1. Rb2C2O4 (Pbam), (111) surface: r2SCAN surface energy 0.23 J m⁻²
2. hexagonal Ti2TaC2N (No. 194), (10-12)-oriented surface: r2SCAN electron work function 3.45 eV
3. monoclinic tetraphosphorus hexaoxide (No. 11), F substituting for O: derived from HSE06, and from the study of a defect (r²SCAN+rVV10, against HSE06's band edges) ionised-donor formation energy ΔEf at the CB minimum 3.26 eV
4. CuNb2O6 (Pbcn), neutral O vacancy, O-rich: r2SCAN ΔEf 3.36 eV
5. GaO (Imm2): r2SCAN compression modulus 77 GPa
6. trigonal PdAuTl3 (No. 156): r²SCAN+rVV10 crystal density 13.11 g/cc, energy relative to competing phases 80 meV per atom, cohesive energy (E_coh) 3.11 eV atom⁻¹, total density of states (TDOS) at EF 0.33 per eV per atom
7. zircon-type NbBO4, (101)-oriented surface: HSE06, with the vacuum from r²SCAN+rVV10 ionization potential from the HSE06 hybrid functional 8.12 eV, EA (HSE06, most stable surface) 3.83 eV
8. orthorhombic MoBAs (No. 51): r2SCAN net spin moment 0.00 μ_B/atom